Simulation summary

formula, space group, case, method, largest lasting magnetic moment of any d shell in the paramagnetic regime [μB], highest instantaneous on-site magnetic moment of the d electrons [μB]
L12 Ni₃Ge, -, -, PBEsol+DMFT, 0.079, 1.004
FeCoNi₄(110) surface, Pmm2, 4.0-Å-thick slab, PBEsol+DMFT, 2.730, 2.884